Simulation summary

Sr4Bi2O(103) (I4/mmm, No. 139), top layer a half-occupied layer of Sr, then Bi, from the bulk band edges; r2SCAN+rVV10; CBM depth below vacuum: 0.95 eV
ThCr2Si2-type BaRu2As2 (I4/mmm, No. 139), dilute Au solute; r2SCAN meta-GGA (remark: it replaces Ru; with a chemical potential of -0.48 eV for the replaced atom); E_sol relative to the pure solute element: 0.51 eV
SrIrPdGaSn(101) (P4/nmm, No. 129), top layer a half-occupied layer of Sr, then PdGa; r2SCAN meta-GGA; surface energy per unit area: 1.03 J m-2
CoSnF6(01-12) (R-3, No. 148), top layer a half-occupied layer of F, then 2 F and CoSn, from the bulk band edges; HSE06 hybrid DFT; ionization potential: 9.18 eV
Cu3AsS4 (Pmn21), S on As's site, in the growth that favours it most; r2SCAN with HSE06 band edges (remark: further charges may be stable); defect formation energy ΔHD,q (q = -1, EF = EV): 1.91 eV
Mo0.25V0.75O2 (P42/mnm), random alloy; r2SCAN+U; formation energy per atom: -2.35 eV per atom
Zn2SnSiAs4 (I-4, No. 82), Ni_Sn, under the most favorable growth conditions for the defect; r2SCAN with HSE06 band edges (remark: further charges may be stable); midgap formation energy: 1.40 eV
Mg3Nb2O8 (Cmce, No. 64), N_O, 8f (0, 0.0, 0.24), growth conditions giving the lowest defect formation energy; r2SCAN with HSE06 band edges; midgap formation energy: 2.20 eV
SrCaCuSi3(010) (Fmmm, No. 69), top layer CuSi3, then SrCa and, on the other side, top layer SrCa, then CuSi3; r2SCAN meta-GGA; surface energy averaged over both terminations: 1.30 J m-2; mean direction-averaged surface stress (tensile positive): 0.4 N/m
beta-lithium metagallate(010), top layer LiGaO2, then LiGaO2, from the bulk band edges; r2SCAN meta-GGA; CBM depth below vacuum: 3.22 eV
tetragonal barium tungsten oxide, V_O; DD-RSH-CAM (remark: further charges may be stable); E(+2/0) - E_VBM: 4.67 eV; E_CBM - E(+2/0): 3.59 eV
NiPd2Te2 (Ibam), dilute Al solute; r2SCAN meta-GGA (remark: it replaces Te); solution energy E_sol at solute saturation: 0.96 eV; relaxation volume ΔV_rel: -8.0 Å³ per solute atom
CsCl-type IrGa(111), top layer a half-occupied layer of Ga, then Ir; r2SCAN meta-GGA; work function: 4.62 eV
cubic indium monophosphide (F-43m, No. 216), P_In–Sn_In center; HSE06 hybrid DFT (remark: shallow levels aren't counted); highest stable q: 3 e; lowest charge at which the defect is stable: 1 e
marcasite FeS2 (Pnnm), self-trapped hole; r2SCAN meta-GGA (remark: no self-trapped carrier was found); self-trapping energy: 0.00 eV
B1 yttrium(III) nitride, V_Y (q = 0), Y-rich chemical potentials; r2SCAN meta-GGA; unrelaxed formation energy E_f: 10.79 eV